{"compound": "InAl3As4", "space_group": "P-43m", "system": "Ti on In's site, an ordered alloy", "method": "r²SCAN", "minimum Ti–As interatomic distance in charge state +1 [Å]": 2.49, "distance of the Ti atom from the lattice site, charge +1 [Å]": 0.01, "minimum Ti–As interatomic distance in charge state 0 [Å]": 2.53, "distance of the Ti atom from the lattice site, charge 0 [Å]": 0.01, "minimum Ti–As interatomic distance in charge state -1 [Å]": 2.56, "distance of the Ti atom from the lattice site, charge -1 [Å]": 0.00}